DFT results

1. ZnFeSi4O10 in P4/ncc: r²SCAN+U O 2p electron count per atom (filled states) 5.2, occupied O 2p band center relative to the valence band maximum -4.08 eV
2. BaAuGe in P63/mmc: r2SCAN DOS at the Fermi level 0.77 per eV per atom